{"compound": "reactant complex of the gas-phase ligand exchange Ir(MeCp)(chd) + Al(CH3)3 → Ir(CH3)(chd) + Al(MeCp)(CH3)2", "system": "singlet; chd: 1,3-cyclohexadiene", "method": "PBE0-D3(BJ)//ωB97X-D3(BJ)", "remark": "not checked against measurements", "H − H(separated reactants) at 298 K [kJ/mol]": -26.7}